FeRh2In [P4/mmm]; r2SCAN+rVV10; DOS near EF (about ±0.2 eV) 0.567 states/eV per atom; average band velocity magnitude at EF 3.419 10⁵ m/s; spin polarization ratio near the Fermi energy -43.13 %; largest atomic spin magnetic moment 3.473 Bohr magnetons
WCu3 [Pmm2], in the unit cell of WAl3; DFT (PBEsol); DOS near EF (about ±0.2 eV) 0.800 states/eV per atom; average band velocity magnitude at EF 2.731 10⁵ m/s; free-carrier plasma energy averaged over all directions 3.849 eV; (ρλ)_avg over directions 12.80 10⁻¹⁶ Ω m²
NbTaSi2C4 [P3m1]; HSE06 hybrid DFT; DOS near EF (about ±0.2 eV) 0.269 states/eV per atom
W4MoC4 [I4/m], in the unit cell of Ta4MoC4; HSE06 hybrid DFT; DOS near EF (about ±0.2 eV) 0.390 states/eV per atom
Hf3W2 [R-3m], in the unit cell of Ta3W2; r2SCAN meta-GGA; DOS near EF (about ±0.2 eV) 0.807 states/eV per atom
Al [P6/mmm]; r2SCAN-L; DOS near EF (about ±0.2 eV) 0.407 states/eV per atom; average band velocity magnitude at EF 14.26 10⁵ m/s
InAlSb2 [Cmmm]; r2SCAN meta-GGA (remark: doubtful); DOS near EF (about ±0.2 eV) 0.431 states/eV per atom; average band velocity magnitude at EF 8.418 10⁵ m/s
Pd2B [Pnnm], -3.6% (100) biaxial strain, out-of-plane dimension fixed; DFT (PBEsol); DOS near EF (about ±0.2 eV) 0.242 states/eV per atom; E_strain 46.78 meV/atom; average in-plane stress (tensile positive) -18.35 GPa
La2Cu [I4/mcm]; vdW-DF-cx (remark: doubtful: it relaxed to a cell whose proportions differ from the given one's by over 8%); DOS near EF (about ±0.2 eV) 1.226 states/eV per atom
FeB-type TiSi [Pnma]; DFT (PBEsol); DOS near EF (about ±0.2 eV) 0.298 states/eV per atom
SrCo2Ge2 [I4/mmm], on the lattice of SrRu2Ge2; HSE06 hybrid DFT; DOS near EF (about ±0.2 eV) 0.411 states/eV per atom; spin polarization ratio near the Fermi energy -31.66 %; largest atomic spin magnetic moment 2.208 Bohr magnetons
epsilon1-Cu3Ge [Pmmn], -1.5% uniaxial strain along [001], other dimensions held; DFT (PBEsol); DOS near EF (about ±0.2 eV) 0.267 states/eV per atom; E_strain 1.735 meV/atom; σ (uniaxial, tension positive) -3.215 GPa